DFT results

ordered In₀.₂Al₀.₈N in I-4m2, #119
functional: MACE-MPA-0 (machine-learned potential)
E_f: -1.13 eV/atom

TiCuAl in Imma, #74
functional: SOGGA
E_f: -0.32 eV/atom

RbC in Immm, #71
functional: hybrid DFT (HSE06)
E_f: 0.27 eV/atom

Pb₂HgO₂I₂ in C2/m, #12
functional: DFT (LDA)
E_f: -1.00 eV/atom

CsK3Ag2As2 in Pm
functional: DFT (r2SCAN)
E_f: -0.48 eV/atom

InGaN2 in I-42d
functional: DFT (LDA)
remark: doubtful: it includes the strain energy of another functional's geometry
E_f: -0.61 eV/atom

CdSiBr₆ in R-3, #148
functional: r2SCAN+D3(BJ)-ATM
E_f: -0.92 eV/atom

Al₂AuCu₉ in P-3m1, #164
functional: DFT-PBEsol
E_f: -0.13 eV/atom

ordered Al₂CS₀.₅Se₀.₅ in I-4, #82
functional: DFT (r2SCAN)
E_f: -0.68 eV/atom

Ga₃Al₂N₄P in R3m, #160
functional: DFT-PBEsol
E_f: -0.70 eV/atom

Sr₂CaSbBrCl₂ in P4/mmm, #123
functional: DFT (LDA)
remark: doubtful: it includes the strain energy of another functional's geometry
E_f: -1.98 eV/atom

Bi2Sb2S3Te3 in R-3m
functional: rVV10
E_f: -0.29 eV/atom

K₂MnH₅ in P4/mmm, #123
functional: WC
remark: not the ground state; doubtful: it includes the strain energy of another functional's geometry
E_f: -0.20 eV/atom

Cu₃AsO₂Se₂ in C2, #5
functional: DFT (LDA)
remark: doubtful: it includes the strain energy of another functional's geometry
E_f: -0.47 eV/atom

K₂SeI₄ in I4/mmm, #139
functional: hybrid DFT (HSE06)
E_f: -0.97 eV/atom

K₂CaHfS₄ in P2/m, #10
functional: vdW-DF2
E_f: -2.02 eV/atom

Ag₄S₅O in C2, #5
functional: hybrid DFT (HSE06)
remark: doubtful: it includes the strain energy of another functional's geometry
E_f: 0.37 eV/atom

Mg2HgCd3S3Te3 in P31m
functional: DFT (LDA)
E_f: -0.62 eV/atom

AgCuTlInS4 in I-4
functional: DFT (r2SCAN)
E_f: -0.46 eV/atom

molybdenum diphosphide in C2/m, #12
functional: hybrid DFT (HSE06)
E_f: -0.58 eV/atom

ordered MnHgSe₀.₅Te₁.₅ in P3m1, #156
functional: DFT (r2SCAN)
remark: not the ground state
E_f: -0.38 eV/atom

BaSrMgTe3 in Cmcm
functional: PET-MAD-S 1.6 (machine-learned potential)
E_f: -1.74 eV/atom

HfGe₄SiN₈ in R3m, #160
functional: DFT-PBEsol
E_f: -0.39 eV/atom

KLiMgSe₂ in I-4m2, #119
functional: r2SCAN+D3(BJ)
remark: doubtful: it includes the strain energy of another functional's geometry
E_f: -1.49 eV/atom

MoTa₄NbC₆ in P3m1, #156
functional: hybrid DFT (HSE06)
remark: doubtful: it includes the strain energy of another functional's geometry
E_f: -0.58 eV/atom

MgSnSeO₆ in P312, #149
functional: DFT (r2SCAN)
E_f: -1.49 eV/atom

ordered Cd₀.₃₇₅Mg₀.₆₂₅S₀.₇₅Se₀.₂₅ in P3m1, #156
functional: DFT-PBEsol
E_f: -1.09 eV/atom

MoNi2Zn in P4/mmm
functional: DFT-PBEsol
E_f: -0.16 eV/atom

Li₂GaRhO₄ in P2/m, #10
functional: r2SCAN+D3(BJ)-ATM
remark: doubtful: it includes the strain energy of another functional's geometry
E_f: -1.85 eV/atom

Nb₄VN₅ in Amm2, #38
functional: MACE-MPA-0 (machine-learned potential)
E_f: -1.00 eV/atom

NaMg₂InS₄ in I-42m, #121
functional: DFT-PBEsol
E_f: -1.13 eV/atom

ordered BiInS₀.₅Te₂.₅ in R3m, #160
functional: hybrid DFT (HSE06)
remark: doubtful: it includes the strain energy of another functional's geometry
E_f: -0.29 eV/atom